{"formula": "tetragonal ordered Mg₀.₅Zn₀.₅Se", "sg": "P-4m2", "case": "carriers: electrons", "xc": "full matrix elements in PBEsol, on HSE06's bands", "μ_n computed using full matrix elements [cm2/V·s]": 450}